When an interstitial Au atom in orthorhombic disilicon dinitride oxide in Cmc21, No. 36 is calculated with r2SCAN, the nearest-neighbor Au-N distance (charge state +2) is 2.28 angstrom, the nearest-neighbor Au-O distance (charge state 0) is 2.55 angstrom and the nearest-neighbor Au-Si distance (charge state -1) is 2.41 angstrom.